First-principles data

We ran DFT-PBEsol on A15 triniobium aluminide (-1.5% uniaxial strain along [001]) and found that its volume is 17 Å³/atom.

We ran DFT-r2SCAN on Li5MnPt6 in Immm (spins alternating (001) planes) and found that its magnetic moment is 0.0 μB/atom.